Calculated properties

r2SCAN on HSE06 geometries run on beta-silicon nitride, defect pair of magnesium substituting for silicon and boron substituting for silicon (Mg(Si)–B(Si)), defect charge 0, electron spin 1/2, point symmetry ~C1 finished: sum of B atomic spin populations = 0.00 electrons, sum of Mg atomic spin populations = 0.00 electrons, sum of N atomic spin populations = 0.95 electrons, sum of Si atomic spin populations = 0.05 electrons
r2SCAN run on a-In-Ga-O (cation ratio In:Ga = 2:1), O atom (bonded to 3 In and 1 Ga; 3.83 Å from the defect) at interstitial H (charge -1; as H on metal; nearest metals Ga at 1.7 Å, In at 2.2 Å, In at 2.8 Å, Ga at 2.9 Å and Ga at 3.1 Å) (remark: such values missed their lab check; a learned potential made the glass; the structure isn't a minimum in HSE06; usually not the lowest form at this charge) finished: C_Q (e²qQ/h) of ¹⁷O = -1.07 MHz, electric-field-gradient (EFG) asymmetry η = 0.54
r2SCAN-D4/SMD//B3LYP-D4 run on Si-Si oxidation in SiH(SiH₃)₂-SiH₃ (Si cluster model) by aqueous H₂O₂ + HCl, one-step oxidation mechanism, with 3 additional explicit waters, etchant as a preformed complex at 1 M (remark: this method missed its lab check) finished: Gibbs energy of the transition state relative to the separated reactants (2 Si-O bonds form, Si-Si breaks, O-O breaks and 2 H transfers, 25 °C) = 96.0 kJ/mol
binary-encounter-Bethe (BEB) theory on Hartree-Fock orbitals with an ωB97M-V threshold run on gaseous Ni(OH), name: hydroxonickel (remark: not checked against measurements; Hartree-Fock's electronic state differs from DFT's, so it's rougher) finished: k_iz (Maxwellian, T_e = 2 eV) = 2.9e-16 m³/s, k_iz (Maxwellian, T_e = 3 eV) = 1.8e-15 m³/s, k_iz (Maxwellian, T_e = 10 eV) = 4e-14 m³/s
PBEsol on r2SCAN geometries run on AlMo₃ (#223), vacancy-mediated cobalt diffusion, Mo sublattice, paired with V_Mo, rich limits at the elemental references or the onset of spontaneous vacancy formation, other compounds not considered (remark: the same calculation in r2SCAN missed its lab check; an upper bound; diffusion in real samples may be far faster) finished: Q with thermal equilibrium vacancies (Mo-rich limit) = 5.87 eV, Q with thermal equilibrium vacancies (Al-rich limit) = 5.55 eV
r2SCAN run on amorphous 2:1:2 indium-gallium-zinc oxide, In atom (neighbours O at 1.99, 2.02, 2.15 and 2.18 Å; nearest metal Zn at 3.09 Å; 1.69 Å from the defect) at an O vacancy (charge +2; the missing O was bonded to 2 In and 1 Zn; nearest metals In at 1.7 Å, In at 2.4 Å, Zn at 2.8 Å, Ga at 3.1 Å and Zn at 3.5 Å) (remark: not checked against measurements; a learned potential made the glass; without the cell's charged background, about 0.2 eV higher per unit of positive charge; with the core hole its sign may differ) finished: initial-state ΔBE(In 1s) vs. the In mean in the defect-free film = 0.49 eV, In 1s binding energy shift in the initial-state approximation, relative to the same atom without the defect = 0.55 eV
LAK on r2SCAN geometries run on a-In-Ga-O (cation ratio In:Ga = 1:1), In atom (bonded to 6 O and 1 H; to 6 O without the defect; 2.30 Å from the defect) at interstitial H (charge -1; as H on metal; nearest metals Ga at 1.8 Å, In at 2.1 Å, In at 2.3 Å, In at 3.0 Å and Ga at 3.3 Å) (remark: such values missed their lab check, which had only other elements; a learned potential made the glass; usually not the lowest form at this charge) finished: C_Q(¹¹⁵In) = -192 MHz
PBEsol on r2SCAN+rVV10 geometries run on MFM capacitor at V = 0 (film: Pca21 Hf₀.₅Zr₀.₅O₂ (001), both electrodes: TiN (111) with N termination), 8 cation planes thick, ordered alloy, rock-salt TiN strained to fit the film, abrupt single-domain model, polarization counted from cubic fluorite, with 1 O removed for each outermost cation at its top interface, polarized away from the top interface (remark: the same calculation in HSE06 missed its lab check) finished: Φ_n (P pointing away from the interface) = 2.03 eV, Schottky barrier for electrons Φ_Bn (P toward the contact) = 3.98 eV, hole barrier height for polarization directed away from the interface = 2.11 eV, hole SBH at the interface on the head side of the polarization vector = 0.15 eV
PBEsol ΔSCF on r2SCAN+rVV10 geometries run on bare Si₀.₅Ge₀.₅(100) in the p(2×2) buckled-dimer reconstruction, N atom (in C2H6N; bonded to 2 C, and to Si of the surface) of reacted Sn(NMe2)4 (split into C6H18N3Sn (on Ge and Si) and C2H6N (on Si)), coverage 0.82 × 10¹⁴ cm⁻² (remark: its lab check passed, but had no case like this; one random arrangement of the alloy; other products may be lower) finished: N 1s core-level binding energy (CLBE, from the surface's pre-adsorption vacuum level, aligned to one measured peak) = 403.29 eV
PBEsol ΔSCF on r2SCAN+rVV10 geometries run on clean (100) facet of the cubic polymorph of TaN (distorted structure), C atom (bonded to 3 H and C; one of 2 alike) of intact adsorbed acetylacetone (enol), coverage 0.65 × 10¹⁴ cm⁻² (remark: not checked against measurements; the thin slab distorts; the surface is metastable, as it has a lower form; the slab is probably too thin, so it may be 0.4 eV off; at best metastable, as a reacted form is lower) finished: core-level C 1s binding-energy shift (relative to C bonded to 3 H and C in gaseous Hacac, a mean over 2 such atoms, after adding the adsorbate-free surface's work function) = -2.34 eV
PBE0-D3(BJ)//ωB97X-D3(BJ) run on gas-phase conversion of NbF₄I to NbF₃I₂ via protonolysis by HI with release of HF (remark: the same calculation in ωB97M-V missed its lab check on activation energies) finished: ΔH‡ (298 K, singlet path, vs. separated reactants) = 31.0 kJ/mol
r2SCAN run on HfZrO4 (Pc), F on O's site next to La on Zr's site, polar orthorhombic phase, Hf and Zr in alternate (001) planes, charge 0, on the O site with 2 Zr at 2.04 to 2.16 Å and 1 Hf at 2.13 Å finished: Bader atomic charge at a single O site (distance to defect centre: 3.1 Å) = -1.34 e, Bader atomic charge at a single O site (distance to defect centre: 3.2 Å) = -1.34 e, Bader atomic charge at a single O site (distance to defect centre: 3.3 Å) = -1.33 e, Bader atomic charge at a single O site (distance to defect centre: 3.4 Å) = -1.33 e, Bader atomic charge at a single O site (distance to defect centre: 3.5 Å) = -1.33 e, Bader atomic charge at a single O site (distance to defect centre: 4.7 Å) = -1.34 e
r2SCAN-D4//ωB97X-D3(BJ) run on the gas-phase dissociative ionization e⁻ + Cr(CO)4(N2) → Cr(CO)4 + N2⁺ + 2 e⁻ finished: 0 K thermochemical limit for the reaction = 16.61 eV
r2SCAN+rVV10 with HSE06 band edges run on galena (PbS) (Fm-3m), interstitial Pd, with the pure elements as reservoirs (remark: a lower state may be missing; not checked against measurements) finished: defect formation energy E^f for a mid-gap Fermi level = 1.00 eV, thermodynamically stable charge state at E_F = E_VBM + E_g/2 = 0.00 e
ωB97X-D3(BJ) run on addition channel of the gas-phase MoO₂Br₂ + HF reaction leading to MoO(OH)Br₂F finished: change in entropy from reactants to products at 298 K and 1 bar = -134.2 J/(mol K), ΣZPE(products) − ΣZPE(reactants) = 8.4 kJ/mol
HSE06 run on Zn on Al's site near the interface of amorphous Al2O3 on amorphous InGa3Zn2O8, 0.7 Å into the amorphous Al2O3 from interface 1, at a site bonded to 6 O (remark: one site in one model) finished: net spin moment of the cell at charge 0 = 1 μB, d_min of the Zn atom (bond to O, q = 0) = 1.954 Å, IAO partial charge on Zn (charge state 0) = 1.58 e, peak single-atom spin from Hirshfeld population analysis, on O, in the 0 charge state = 0.43 μB